Calculated properties

formula	space group	system	theory	remark	result
CeOSe	F-43m, No. 216	cell parameters taken from CeOS	DFT (PBEsol)	-	single-crystal elastic constant C11 205.1 GPa; single-crystal elastic constant C12 112.9 GPa; single-crystal elastic constant C44 -181.1 GPa
ScNbO4 (scandium niobate)	P-4m2, No. 115	external pressure of 15 GPa	DFT (PBE)	-	volumetric strain -7.368 %
Cd5HgTe6	P3m1, No. 156	-	MACE-MPA-0 (machine-learned potential)	-	arithmetic mean of the Voigt and Reuss shear moduli 11.90 GPa; aggregate Young's modulus Y (VRH) 31.89 GPa; single-crystal elastic constant C11 50.82 GPa; single-crystal elastic constant C12 28.93 GPa; single-crystal elastic constant C13 20.17 GPa; single-crystal elastic constant C33 58.50 GPa
InGaAlP3	Imm2, No. 44	under biaxial strain of +1.5% in the (001) plane	DFT (PBE)	-	volume per atom 22.9 Å^3/atom
H3AlO3	P212121, No. 19	under biaxial strain of +1% in the (001) plane	DFT (PBEsol)	-	theoretical E_gap 5.48 eV
ordered Bi2Se0.75S0.25	P3m1, No. 156	uniaxial strain ε = +0.8% along [0001]	DFT (PBE)	doubtful	ΔE vs. the undeformed cell 0.300 meV/atom
Ge2ZrSnO6	R3m, No. 160	-	HSE06@PBE	-	theoretical minimum direct band gap 4.082 eV
W2Mo2SeTe7	P3m1	-	rev-vdW-DF2	-	length of lattice vector a 3.504 angstrom; c 27.95 angstrom; mass density 8.557 g/cm³; mean nearest-neighbour distance 2.704 angstrom
ordered Rb0.75Li0.25Ge	Pnma, No. 62	-	PET-OMat-S+D3(BJ) (machine-learned potential)	-	volume per atom 31.2 Å^3/atom
Li2HOCl	Pnma, No. 62	-	MACE-MPA-0 (machine-learned potential)	-	heat of formation -1.80 eV/atom
L21 TmCu2In	-	-	PBE+U	-	DOS within ~0.2 eV of EF 2.272 states/eV per atom; avg. Fermi velocity vF 1.360 10⁵ m/s; DOS spin polarization near EF -80.09 %; largest single-site spin moment (m_max) 1.476 μ_B
HfNb2Si3	Cmmm, No. 65	-	PET-OMAD-S (machine-learned potential)	-	heat of formation -0.44 eV/atom